DFT results

crystal	space group	system	method	remark	electron work function [eV]
Po	Pm-3m	(311) surface, 11.9 Å film	DFT (r2SCAN)	-	4.68
Mg2 Ni1 Si1	P6₃/mmc, no. 194	(112̄0) slab, 6.1 Å thin film	DFT-PBEsol	-	4.03
Ba4 P1 Pt1	-	thin film exposing the (001) face, thickness t ≈ 10 Å (ordered-cell indices)	hybrid DFT (HSE06)	-	2.31
Ag4 Au4 Pd1	I4/mmm, no. 139	(001) slab, 4.0 Å thin film	optPBE-vdW	-	5.12
Nb3 Se2	I4/mmm, no. 139	freestanding sheet, 3 ML	r2SCAN+D3(BJ)	doubtful	4.00
Sb4SeTe5	Imm2	(100) surface, 6.5 Å film	hybrid DFT (HSE06)	-	4.66
Cd1 Cu1 Gd1	P6̄2m, no. 189	(101̄0) slab, 19.2 Å thin film	HSE03	-	3.15
Al2 Ga5 Zn4	C2/m, no. 12	(100) slab, 10.4 Å thin film	DFT (r2SCAN)	-	4.17